Calculated properties

With r2SCAN+rVV10, we obtain for the reaction SiH4(g) + H* → SiH3* + H2(g) (exchange with a surface group; the molecule's H atom bonds to the surface group's H atom, and the rest of the molecule stays on the surface) at a surface N atom on H-covered InN(000-1) (H on three top atoms in four, 1.30 nm² cell) a Bader charge of the reacting N atom at the transition state of -1.45 e and a Bader charge of the reacting Si atom at the transition state of 2.84 e.

With r2SCAN+rVV10, we obtain for the reaction N-H* + SiMe2(OMe)2 → N-SiMe2(OMe)* + MeOH (first ligand exchange) on β-Si₃N₄(0001) terminated with 6.0 NH₂ and 6.0 NH groups per nm² (1.50 nm² surface cell) (remark: charges from the smooth valence density) a Bader charge on the reacting N atom in the transition state of -1.89 e, a Bader charge on the reacting H atom in the transition state of 0.56 e, a Bader charge on the reacting Si atom in the transition state of 2.94 e and a Bader charge on the reacting O atom in the transition state of -1.25 e.